| compound | case | method | remark | mean ICOHP per Cl-Si bond, added Cl with 1 Si neighbors [eV] | avg. Cl-Si bond order from ICOBI, added Cl on 1 Si |
|---|---|---|---|---|---|
| Si<sub>0.5</sub>Ge<sub>0.5</sub>(100) p(2×2) buckled-dimer surface with 9.8 Cl atoms nm⁻² adsorbed on the initially clean surface | 1.23 nm² cell | r2SCAN+rVV10 | a rebuilt layer, which a real surface needn't reach; from a provisional projection; one random arrangement of the alloy | -7.15 | 0.88 |